Calculated properties

At the r2SCAN on HSE06 geometries level, the Be-Ga pair (Be_Si–Ga_Si) in 4H-silicon carbide [P6₃mc] (4H polytype, charge 0, spin 1/2, on the hexagonal site of Si and the hexagonal site of Si, about C1 symmetry, nucleus: Be with 3 C at 1.78 to 1.89 Å, part of the defect, 1.89 Å from the atom with the most spin) (remark: not fully relaxed; probably depends on the cell's size) shows an isotropic ⁹Be HFCC a_iso of 1.33 MHz, a ⁹Be anisotropic hyperfine parameter b (A∥ = a + 2b) of -0.72 MHz, a ⁹Be nuclear quadrupolar coupling constant C_Q of 1.23 MHz and a net unpaired spin inside the atomic Voronoi polyhedron of 0.023 electrons.
According to r2SCAN on HSE06 geometries, the Be-Mg pair (Be_Al–Mg_Al) in wurtzite aluminum nitride [P6₃mc] (charge 0, spin 1, about C1 symmetry, nucleus: Be with 3 N at 1.68 to 1.70 Å, part of the defect, 2.58 Å from the atom with the most spin) has an isotropic ⁹Be HFCC a_iso of 3.97 MHz, a ⁹Be anisotropic hyperfine parameter b (A∥ = a + 2b) of -0.38 MHz, a ⁹Be nuclear quadrupolar coupling constant C_Q of 1.95 MHz and a net unpaired spin inside the atomic Voronoi polyhedron of 0.000 electrons.
At the PBEsol on HSE06 geometries level, the Be-Si pair (Be_Ga–Si_Ga) in β-gallium oxide (charge +1, spin 1/2, on the Ga site with 4 O at a mean 1.84 Å and the Ga site with 4 O at a mean 1.84 Å, about Cs symmetry, nucleus: Be with 3 O at 1.60 to 1.64 Å, part of the defect, 2.04 Å from the atom with the most spin) shows an isotropic ⁹Be HFCC a_iso of 1.93 MHz, a ⁹Be anisotropic hyperfine parameter b (A∥ = a + 2b) of -0.56 MHz, a ⁹Be nuclear quadrupolar coupling constant C_Q of 1.29 MHz and a net unpaired spin inside the atomic Voronoi polyhedron of -0.007 electrons.